{"formula": "amorphous InGaZnO4", "case": "O atom (bonded to 2 In, 1 Ga and 1 Zn; 2.55 Å from the defect) at interstitial H (charge -1; as H on metal; nearest metals Zn at 1.7 Å, In at 1.8 Å, Zn at 2.8 Å, In at 2.8 Å and Ga at 2.9 Å)", "xc": "HSE06 on r2SCAN geometries", "remark": "such values missed their lab check; a learned potential made the glass; usually not the lowest form at this charge", "C_Q(¹⁷O) [MHz]": -2.50}